First-principles data

compound, case, theory, remark, thermochemical reaction threshold ΔE(0 K) [eV]
gas-phase dissociative electron attachment e⁻ + GeH2MeCl → GeH2Me⁻ + Cl, -, ωB97M-V//ωB97X-D3(BJ), not checked against measurements, 2.84
Cl-atom loss on electron ionization of gaseous GeClI2 (products: GeI2⁺ + Cl + 2 e⁻), -, B2GP-PLYP-D3(BJ)//ωB97X-D3(BJ), not checked against measurements, 11.05
gas-phase dissociative electron attachment e⁻ + c-C3F6O → C3F5O⁻ (SMILES FC(F)(F)[C]1OC1(F)F) + F, parent molecule: hexafluoropropylene oxide, r²SCAN-D4//ωB97X-D3(BJ), not checked against measurements, 2.48
the gas-phase dissociative electron attachment e⁻ + Ti(vinyl)(OMe)3 → Ti(vinyl)(OMe)2 + OCH3⁻, -, B2GP-PLYP-D3(BJ)//ωB97X-D3(BJ), not checked against measurements, 2.93
"dissociative electron ionisation of an isolated OsOF3 molecule giving neutral OsOF2, F⁺ and 2 outgoing electrons", -, PBE0-D3(BJ)//ωB97X-D3(BJ), not checked against measurements, 21.01
gas-phase negative ion formation via e⁻ + GaF3(C2H4) → GaF2(C2H4) + F⁻, -, CCSD(T)//ωB97X-D3(BJ), not checked against measurements, 2.04
"dissociative electron ionisation of an isolated C2HF molecule giving neutral C2F, H⁺ and 2 outgoing electrons", parent molecule: fluoroacetylene, CCSD(T)//ωB97X-D3(BJ), -, 19.34
the gas-phase dissociative electron attachment e⁻ + Fe(CO)3(SMe2) → Fe(CO)3⁻ + Me2S, -, ωB97M-V//ωB97X-D3(BJ), not checked against measurements; a ground state's spin is unsure, -0.15
gas-phase dissociative ionization e⁻ + InMe3(C2H4) → InMe2(C2H4)⁺ + CH3 + 2 e⁻, -, ωB97M-V//ωB97X-D3(BJ), not checked against measurements, 8.18
gas-phase dissociative ionization e⁻ + Rh(allyl)2 → Rh(allyl) + allyl⁺ + 2 e⁻, -, r²SCAN-D4//ωB97X-D3(BJ), not checked against measurements, 10.94
gas-phase dissociative ionization e⁻ + AlMe2(OiPr) → AlMe2 + OiPr⁺ (rearranged) + 2 e⁻, -, PBE0-D3(BJ)//ωB97X-D3(BJ), not checked against measurements, 10.45
the gas-phase dissociative electron attachment e⁻ + MoF5(NHtBu) → MoF4(NHtBu) + F⁻, -, B2GP-PLYP-D3(BJ)//ωB97X-D3(BJ), not checked against measurements, -0.01
the gas-phase dissociative electron attachment e⁻ + Al(OH)3 → Al(OH)2⁻ + OH, -, r²SCAN-D4//ωB97X-D3(BJ), not checked against measurements, 4.06
gas-phase dissociative ionization e⁻ + IrMeCl3 → IrMeCl2⁺ + Cl + 2 e⁻, -, ωB97M-V//ωB97X-D3(BJ), not checked against measurements; a ground state's spin is unsure, 11.72
gas-phase negative ion formation via e⁻ + IrOBr4 → IrBr4 + O⁻, -, B2GP-PLYP-D3(BJ)//ωB97X-D3(BJ), not checked against measurements; a ground state's spin is unsure, 1.88
the gas-phase dissociative ionization e⁻ + Ga(vinyl)2 → Ga(vinyl) + C2H3⁺ + 2 e⁻, -, ωB97M-V//ωB97X-D3(BJ), not checked against measurements, 10.15